Calculated properties

## IrO2 (space group P4_2/mnm), interstitial F (F_i) diffusion
r2SCAN+rVV10 on rescaled r2SCAN geometries results
remark: not checked against measurements
classical migration barrier in the [001] direction (no zero-point correction): 0.37 eV
Em along [001] (incl. r2SCAN ZPE): 0.34 eV

## gaseous Si(NHtBu)4
PBE0-D3(BJ) results
electric dipole moment: 0.01 D
orbital energy of the HOMO: -6.09 eV
calculated HOMO–LUMO gap: 5.79 eV
zero-point correction: 1458.3 kJ/mol
standard molar entropy at 298 K: 739 J/(mol K)
harmonic vibrational frequency of the most intense IR band: 1268 cm^-1